DFT results

At the DFT (LDA) level, a neutral vacancy on the Ge sublattice (V_{Ge}) (site 1 of 5) in SnGe11 (#21) (Sn-rich limit, 24-atom supercell) (remark: doubtful: it includes the strain energy of another functional's geometry) shows a ΔE_f of 2.71 eV.
According to DFT (PBEsol), the AgSn (100) surface (#87) (10.6 Å thick layer) has an electron work function of 4.34 eV.
At the hybrid DFT (HSE06) level, a two-dimensional (2D) nanosheet of MnTe2 (#164) (1 ML) shows a net spin moment of 1.04 μB/atom.
At the PET-OMat-S (machine-learned potential) level, a two-dimensional (2D) nanosheet of TaPtSe2Te2 (#6) (1 ML) (remark: doubtful: it includes the strain energy of another functional's geometry) shows a formation energy of -0.45 eV per atom.
At the DFT (r2SCAN) level, P substituting for N (site 4 of 4) in TaNb2N3 (P-3m1) (1 in 24) shows a ΔE_sub of 3.90 eV.
According to r2SCAN+D3(BJ), a two-dimensional (2D) nanosheet of Sc2CF2 (#164) (layer count 4) has a calculated energy band gap of 1.25 eV.
At the DFT (r2SCAN) level, the Ag9Cu (101) surface (#83) (6.8 Å thick layer) shows a surface energy σ of 1.13 J/m².
According to DFT (r2SCAN), Y8CuSe7 (#139) has a unit cell dimension a of 8.168 Å and a unit cell dimension c of 11.54 Å.
At the DFT (LDA) level, Zn at the Sn position (Zn_{Sn}) in hexagonal PtSn (1 out of 24) shows an average DOS within approximately ±0.4 eV of the Fermi level of 0.357 states/eV per atom.
According to MGGAC, Nb3ZnMg2 (#123) has an average DOS within approximately ±0.4 eV of the Fermi level of 0.633 states/eV per atom.
At the vdW-DF level, MnCuSn2S6 (#6) (remark: doubtful: it includes the strain energy of another functional's geometry) shows an alloy formation enthalpy from the P21/m parent compounds CuSnS3 and MnSnS3 of -14.14 meV/atom.
At the MACE-MPA-0 (machine-learned potential) level, Hf substituting for Zr (next to 6 C) in Zr8In2C3N3 (P-3m1) (1 in 24) shows a ΔE_sub of -0.23 eV.
At the HSE12s level, the (110) surface of SrCaSi (F-43m) (12.9 Å film) shows a calculated direct gap E_g,dir of 0.732 eV.
At the DFT (LDA) level, a neutral vacancy on the S sublattice (V_{S}) (site 1 of 3) in PbSn2S3 (#2) (36-atom cell, μ_i = μ_i(pure element)) (remark: doubtful: it includes the strain energy of another functional's geometry) shows a ΔE_f of 2.17 eV.
At the DFT (r2SCAN) level, ordered Ta0.5Nb2.5S4 (#6) shows a formation energy of -1.29 eV per atom.
According to DFT (r2SCAN), Te substituting for S (site 2 of 4) in a sheet of TaMo3S4Se4 (1 in 12) (remark: doubtful) has an electron work function of 5.49 eV.